Calculated properties

- surface-bound SiCl2N(CH3)2 on silicon-terminated C54-TiSi2(111): RPBE//rev-vdW-DF2 (remark: the same calculation in rev-vdW-DF2 missed its lab check) ΔE_form against gas-phase CH4, NH3, SiH4, HCl and H2 0.35 eV
- isolated neutral Ge–Hf atom pair, lowest-energy state found, separate α and β spatial orbitals: scalar-relativistic r²SCAN net number of unpaired spins at a separation of 0.35 Å 2, net number of unpaired spins at a separation of 0.4 Å 0.00, net number of unpaired spins at a separation of 0.45 Å 0.00, net number of unpaired spins at a separation of 0.5 Å 0.00, net number of unpaired spins at a separation of 0.6 Å 2, net number of unpaired spins at a separation of 0.7 Å 2